Computed values

r2SCAN+rVV10 run on a-SrTiO3, reaction Sr-O + H2O → Sr-OH + H-O of one molecule with one Sr-O bond, at one 2.41 Å bond picked for a low product, with the attacked Sr bonded to 7 O, and the leaving O to 1 Ti and 3 Sr at angles of 98°, 112° and 116° to the bond, with the molecule beside it, before it reacts (remark: a learned potential made the glass; other bonds change too) finished: distance from the attacked Sr to the leaving O = 2.47 Å, distance from the attacked Sr to the molecule's O = 2.45 Å, distance from the molecule's O to the transferred H = 1.09 Å, distance from the leaving O to the transferred H = 2.55 Å